{"compound": "the reaction SiH2Br* → SiHBr* + H* on Si-terminated TiSi(210) (axes b < c < a)", "method": "r²SCAN+rVV10//rev-vdW-DF2", "remark": "not checked against measurements", "reaction energy for separately adsorbed reactants and products [eV]": 0.13}
{"compound": "step Al(CH3CH(CH2)CH3)L* → AlL* + CH3CH(CH2)CH3* (L = N,N'-dimethylacetamidinate) on Al/Co-terminated CoAl(110)", "system": "Me-amd: N,N'-dimethylacetamidinate", "method": "rev-vdW-DF2", "remark": "this method puts whole depositions too far uphill", "reaction energy for separately adsorbed reactants and products [eV]": -0.16}
{"compound": "dissociation step *SiH3OH → *SiH3 + *OH on the (110) facet of Mo", "method": "rev-vdW-DF2", "remark": "not checked against measurements", "reaction energy for separately adsorbed reactants and products [eV]": -0.30}
{"compound": "SiH3SiH* → SiH3* + SiH* on Si-terminated tetragonal MoSi2(112)", "method": "optB88-vdW//rev-vdW-DF2", "remark": "not checked against measurements; the surface itself rearranges", "reaction energy for separately adsorbed reactants and products [eV]": -0.23}
{"compound": "the reaction SiHF3* → SiF3* + H* on Si-terminated PtSi(011) (axes b < a < c)", "method": "optB88-vdW//rev-vdW-DF2", "remark": "not checked against measurements", "reaction energy for separately adsorbed reactants and products [eV]": -1.13}
{"compound": "dissociation step *Ir(CO)2 → *Ir(CO) + *CO on the (211) facet of Ir", "method": "RPBE//rev-vdW-DF2", "remark": "this method puts whole depositions too far uphill", "reaction energy for separately adsorbed reactants and products [eV]": -0.48}
{"compound": "cyclo[C(CHCH3)CHCH(O)CHCH]_ad + O_ad → cyclo[C(CCH3)CHCH(O)CHCH]_ad + OH_ad on the (10-11) surface of Ru", "method": "r²SCAN+rVV10//rev-vdW-DF2", "remark": "not checked against measurements", "reaction energy for separately adsorbed reactants and products [eV]": 0.35}
{"compound": "amorphous Si3N4 with 4.3 NH2 and 4.3 NH per nm²", "system": "reaction [C4H11N]* + HfCl4 → [C4H11N]·HfCl4* at a full inhibitor layer of butylamine (bound by BuNH2 → C4H11N*; 1.7 per nm²), 1.16 nm² cell", "method": "ωB97M-V//r²SCAN+rVV10", "remark": "not checked against measurements; its edge-sharing tetrahedra may be unusually reactive; one patch of a glass that a learned potential made; the reference layer relaxed to a lower form; the separated products may be too high; the slab has a lower form", "ΔE_r for non-interacting reactants going to non-interacting products [eV]": 0.72}
{"compound": "bare (101) surface of anatase TiO2", "system": "reaction Hf(NMe2)3* → Hf(NMe2)2* + NMe2* (further dissociation; following Hf(NMe2)4 → Hf(NMe2)3* + NMe2*; the grafted Hf is bonded to three O of the surface), 1.16 nm² surface cell", "method": "r²SCAN+rVV10", "remark": "not checked against measurements", "reaction energy (ΔE_rxn) [eV]": 1.53}
{"compound": "formation of CHNH* and an adsorbed hydrogen atom from CH2NH* on silicon-terminated C49-type TiSi2(021) (Miller indices for a < c < b)", "method": "optB88-vdW//rev-vdW-DF2", "remark": "not checked against measurements; the surface itself rearranges", "reaction energy for separately adsorbed reactants and products [eV]": 0.15}
{"compound": "a-Al2O3 with a surface OH coverage of 7.2 per nm²", "system": "reaction O-[C3H9Si]* + MoO2Cl2 → O-MoOCl2(O[C3H9Si])* at a full inhibitor layer of (dimethylamino)trimethylsilane (bound by SiMe3(NMe2) + H* → SiC3H9* + C2H7N; 2.7 per nm²), less one molecule per cell,, 1.11 nm² supercell", "method": "HSE06-D3(BJ)//r²SCAN+rVV10", "remark": "not checked against measurements; one patch of a glass that a learned potential made; the slab has a lower form", "energy of the adsorbed products relative to the separated reactants [eV]": -1.46}
{"compound": "hydrogen-terminated Si(110) surface", "system": "reaction H* + H* → H2(g) (recombinative desorption) at two bonded surface atoms (Si-H and Ge-H), 1.25 nm² surface cell", "method": "HSE06-D3(BJ)//r²SCAN+rVV10 with a ωB97M-V cluster correction", "remark": "not checked against measurements; other bonds change too; the surface rearranged as it relaxed", "ΔE to the non-interacting products (reaction energy) [eV]": 1.93, "pre-desorption reaction energy (to adsorbed products) [eV]": 1.84, "desorption energy of the gaseous product [eV]": 0.08}
{"compound": "reaction Mo(NH2)(Cp)* → MoCp(NH)* + H* on Mo/N-terminated β-Mo2N(001)", "method": "optB88-vdW//rev-vdW-DF2", "remark": "this method puts whole depositions too far uphill", "reaction energy for separately adsorbed reactants and products [eV]": -0.36}
{"compound": "dissociation of SiIOC(CH3)(CHC(CH3)(O))* into acac* and SiI* on Si-terminated IrSi(011) (b < a < c setting)", "system": "acac: acetylacetonate", "method": "RPBE//rev-vdW-DF2", "remark": "not checked against measurements; an adsorbate has partly split", "reaction energy for separately adsorbed reactants and products [eV]": 0.96}
{"compound": "reaction Ti(N(CH3)2)2Cl2* + Al(N(CH3)2)2* → Al(N(CH3)2)2Cl* + Ti(N(CH3)2)2Cl* on Al-terminated γ-TiAl(110)", "method": "RPBE//rev-vdW-DF2", "remark": "this method puts whole depositions too far uphill", "reaction energy for separately adsorbed reactants and products [eV]": -0.19}
{"compound": "reaction NiCl* + H* → Ni* + HCl* on Ni(111)", "method": "RPBE//rev-vdW-DF2", "remark": "this method puts whole depositions too far uphill", "reaction energy for separately adsorbed reactants and products [eV]": 1.53}